Calculated properties

When the reaction Si-OH + CH3OH → Si-OCH3 + H2O of one molecule with one Si-OH bond in amorphous SiO2 with one OH group to six Si (modelled as Si36O75H6) (at one 1.61 Å bond picked as typical, with the attacked Si bonded to 4 O, and the leaving O to 1 H and 1 Si at an angle of 122° to the bond) is calculated with r2SCAN+rVV10 (remark: not checked against measurements; the glass is a bond-switching model), the encounter complex energy relative to the infinitely separated molecule and glass is -0.19 eV.
When aluminum at an interstitial site (Al_i) in ferroelectric lithium metaniobate (R3c, No. 161) is calculated with DD-RSH-CAM (remark: a lower state may be missing; the guest may have taken a host atom's site; this method missed its lab check), the E_c − ε(+/2+) is 0.38 eV.
When an N atom (in a molecule with no bond to the surface; bonded to 2 H and C; accepting an H bond from O, donating an H bond to O) of intact adsorbed ethylenediamine on α-cristobalite SiO2(101) surface with 4.9 single silanol groups per nm² (adsorbate coverage of 0.61 per nm²) is calculated with HSE06 ΔSCF on r2SCAN+rVV10 geometries (remark: not checked against measurements), the core-level N 1s binding-energy shift (relative to N bonded to 2 H and C in gaseous ethylenediamine, a mean over 2 such atoms) is 0.38 eV.
When Ag on Sc's site in cubic Sc2O3 (Ia-3) (on the 8a site with 6 O neighbours at a mean 2.12 Å) is calculated with DD-RSH-CAM, the closest silver–oxygen distance, charge state -1 is 2.19 Å, the Ag dopant offset from the lattice site at q = -1 is 0.00 Å, the closest silver–oxygen distance, charge state -2 is 2.33 Å and the Ag dopant offset from the lattice site at q = -2 is 0.27 Å.
When an O atom (neighbours Zn at 1.91 Å (which has 4 O), In at 2.11 Å (5 O), In at 2.15 Å (3 O); 3.48 Å from the defect) at an O vacancy with one H 4.0 Å away (charge -1; as H on metal; the missing O was bonded to 2 In and 1 Ga; the metals nearest to the vacant site are Zn at 1.7 Å, In at 2.0 Å, In at 2.5 Å, Zn at 3.0 Å and Ga at 3.5 Å) in a-InGaZnO4 obtained at a quenching rate of 270 K ps⁻¹ is calculated with LAK ΔSCF on r2SCAN geometries (remark: not checked against measurements; a learned potential made the glass; it may ionize in a larger cell; metals trap two of the electrons, and in HSE06 such forms are almost never as stable as charge +1; without the cell's charged background, about 0.2 eV higher per unit of positive charge), the XPS chemical shift ΔE_b of the O 1s level relative to its mean in the defect-free film is -1.46 eV.
We ran harmonic transition-state theory on rev-vdW-DF2 on the reaction Ru(CH2CHCH2)2(cod)* → Ru(CH2CHCH2)(cod)* + CH2CHCH2* on Ru(0001) precovered with 7.5 CO per nm² (1.59 nm² cell, cod: 1,5-cyclooctadiene) (remark: this method missed its lab check on clean surfaces' barriers; the barrier may be too high, as the path starts above the reactants' lowest state; the saddle has no imaginary mode on a rigid slab; a lower path may have been missed; any barrier to entering the layer is left out; the saddle is mainly another motion than the bond's breaking; may be too fast, as any rise to the separated fragments isn't counted) and found that its log10 of the reactive sticking coefficient at 300 °C, neglecting site blocking by the layer is 0.0.
When the aqueous cleavage of the Si-O bond of Si(OSiH3)2(OH)-OH (a cluster model of SiO2) by water (helped by H3PO4) (3 further explicit waters, etchant at 1 mol/L, an alternative to the lowest path found, associative path) is calculated with LC-ωPBE-D3(BJ)/SMD//B3LYP-D4 (remark: this method missed its lab check), the largest free energy barrier at 25 °C measured from the reactants or any preceding minimum is 81.0 kJ mol⁻¹.
We ran r²SCAN on an O atom (neighbours Ga at 1.85 Å (which has 4 O), Ga at 1.87 Å (4 O), In at 2.37 Å (5 O); 2.79 Å from the defect) at an O vacancy (charge +1; the missing O was bonded to 1 In and 2 Ga; nearest metals Ga at 1.6 Å, In at 1.8 Å, Ga at 2.6 Å, Ga at 3.3 Å and In at 3.4 Å) in amorphous indium-gallium oxide (1:2 In:Ga) (remark: not checked against measurements; a learned potential made the glass; this form is never the stable one in HSE06) and found that its A_iso(¹⁷O) is -70.0 MHz, its ¹⁷O hyperfine coupling A_xx (smallest-magnitude principal value) is -60.3 MHz, its oxygen-17 principal hyperfine parameter A of intermediate magnitude is -60.6 MHz and its largest-magnitude principal value of the ¹⁷O hyperfine tensor is -89.0 MHz.
We ran r2SCAN molecular dynamics on the recoil ejection of TiCl3 from the surface of bare TiN(100) modified by 3:1 Cl-for-N replacement (5.6/nm²) (TiCl3 recoiling as a unit along the outward normal, bound to the surface by 2 Ti–Cl bonds, its Ti initially 1.39 Å below the uppermost atom, 0.71 nm² supercell at 0 K) (remark: not checked against measurements) and found that its estimated outward kinetic energy of the ejected TiCl4 after a recoil of 0.9268 eV is 0.10 eV, its estimated outward kinetic energy of the ejected TiCl4 after a recoil of 1.519 eV is 0.39 eV, its estimated outward kinetic energy of the ejected TiCl4 after a recoil of 2.531 eV is 1.04 eV and its estimated outward kinetic energy of the ejected TiCl4 after a recoil of 4.219 eV is 2.06 eV.
When the formation of In(CH2)(CH3)2 and CHF3 from In(CH3)3 and CF3 via gas-phase abstraction is calculated with transition-state theory with Eckart tunneling on PBE0-D3(BJ)//ωB97X-D3(BJ), the log₁₀[k_∞(100 °C)/(cm³ molec⁻¹ s⁻¹)] is -17.3, the log₁₀[k_∞(200 °C)/(cm³ molec⁻¹ s⁻¹)] is -16.9, the log₁₀[k_∞(300 °C)/(cm³ molec⁻¹ s⁻¹)] is -16.5 and the log₁₀[k_∞(400 °C)/(cm³ molec⁻¹ s⁻¹)] is -16.2.
We ran r2SCAN+rVV10 on wurtzite GaN containing 33.3 at.% neodymium relative to total cations (zero pressure, one Ga32Nd16N48 SQS) (remark: this method missed its lab check) and found that its high-frequency dielectric constant perpendicular to the c axis is 6.65 and its ε_∞ parallel to c is 6.62.
We ran r2SCAN molecular dynamics on one impact of a neutral 50 eV Ar atom on reconstructed clean β-Si3N4(0001) (incidence along the surface normal, lateral distance 0.67 Å to the N atom 0.5 Å below the top and 1.64 Å to the Si atom 0.9 Å below the top, slab temperature 0 K, at peak projectile force) (remark: one trajectory, not a mean) and found that its force felt by the impacting particle is 24.6 eV/Å, its distance between the projectile and the nearest N atom is 1.62 Å, its instantaneous penetration depth of the projectile from the topmost host atom (negative above it) is -0.88 Å and its E_kin,proj is 38.72 eV.
When cleavage of the Si–O bond in Si(CH3)(OH)2-OSiH3, a molecular model of low-k organosilicate glass, by aqueous HF (2 extra explicit H2O, [etchant] = 1 M, associative pathway) is calculated with PBE0-D3(BJ)/SMD//B3LYP-D4 (remark: this method missed its lab check), the largest free energy barrier at 25 °C measured from the reactants or any preceding minimum is 69.1 kJ mol⁻¹ and the log₁₀(k_TST/s⁻¹) per bond (25 °C, [etchant] = 1 M) is 0.7.
We ran DD-PBE0 on HSE06 geometries on a substitutional sulfur atom (S_C) in diamond (carbon) (charge +1, spin 1/2, about C3v symmetry, nucleus: S with 4 C at 1.69 to 1.82 Å, part of the defect and with the most spin) (remark: the isotropic part lacks core polarization) and found that its A_iso(³³S) is 59.6 MHz and its ³³S axial hyperfine coupling constant b (where A∥ = a + 2b) is 33.5 MHz.
When a complex of niobium replacing hafnium and yttrium replacing hafnium (Nb_Hf–Y_Hf) in monoclinic hafnium(IV) oxide (in the q = 0 charge state) is calculated with r²SCAN (remark: such values missed their lab check), the initial-state O 1s ΔBE referenced to the defect-free host (1 atom, distance to defect center 3.0 Å, algebraic minimum over 2 nonequivalent sites at that distance) is -0.11 eV, the initial-state O 1s core-level shift (CLS, binding-energy scale) from pristine bulk for one atom in the shell 3.0 Å from the defect center, higher in value of the shell's 2 site classes is 0.29 eV, the initial-state O 1s core-level binding energy shift relative to the pristine crystal for an atom 3.3 Å from the defect center is -0.28 eV, the initial-state O 1s ΔBE referenced to the defect-free host (1 atom, distance to defect center 3.8 Å, algebraic minimum over 2 nonequivalent sites at that distance) is -0.23 eV, the initial-state O 1s core-level shift (CLS, binding-energy scale) from pristine bulk for one atom in the shell 3.8 Å from the defect center, higher in value of the shell's 2 site classes is 0.23 eV and the initial-state O 1s core-level binding energy shift relative to the pristine crystal for an atom 4.0 Å from the defect center is 0.34 eV.
When H-terminated Si(110) (one H per top Si atom) with 2.4 H per nm² replaced by I (A = 1.25 nm² per surface cell) is calculated with HSE06//r2SCAN+rVV10 (remark: r2SCAN+rVV10 missed its lab check on level shifts), the highest occupied state of the slab's upper half relative to the vacuum level is -5.49 eV and the CBM of the slab's upper half vs. vacuum is -3.85 eV.